Computed values

* BN in F-43m, F on N's site, charge +2: r2SCAN meta-GGA distance from F to B (the 4 nearest B) 1.82 Å, stretching force constant between F and B (the 4 nearest B) -5.0 eV/Å²
* cubic BAs in F4̄3m, F at the As position, neutral, F relaxed off the site: HSE06 hybrid DFT (remark: from a small supercell, whose images affect the defect strongly) distance from F to B (the nearest B among the neighbors of F and of its starting site) 1.41 Å, stretching force constant between F and B (the nearest B among the neighbors of F and of its starting site) 20.4 eV/Å², distance from F to B (the 2nd to 4th nearest B among the neighbors of F and of its starting site) 2.60 Å, stretching force constant between F and B (the 2nd to 4th nearest B among the neighbors of F and of its starting site) 0.4 eV/Å²